Calculated properties

We ran r²SCAN on Ba4BrI4P (#12) ((100) biaxial strain, ε = +1.6%) and found that its volume is 47.8 Å³/atom.
We ran TM on CdSSeSr (#160) and found that its formation energy is -1.35 eV/atom.